With DFT-LDA, we obtain for cubic CuNiP (space group F-43m, cubic) a density of states within about 0.4 eV of the Fermi level of 0.593 states/eV per atom.
Calculations on the V_Np^{0} defect in cubic Np3Se4 (space group I-43d, cubic) (28-atom cell, Np-rich growth conditions) with DFT (PBEsol) (remark: doubtful) yield a formation energy of 0.5 eV.
With SG4, we obtain for a (10-11)-oriented surface of rhombohedral AgAl4Cu2 (space group R-3m, rhombohedral) (12.0-Å-thick slab) (remark: doubtful: it includes the strain energy of another functional's geometry) a surface energy of 1.3 J/m².
With r2SCAN+D3(BJ), we obtain for B1 ScSe a density of states within about 0.2 eV of the Fermi level of 0.589 states/eV per atom and a mean Fermi velocity of 6.774 10⁵ m/s.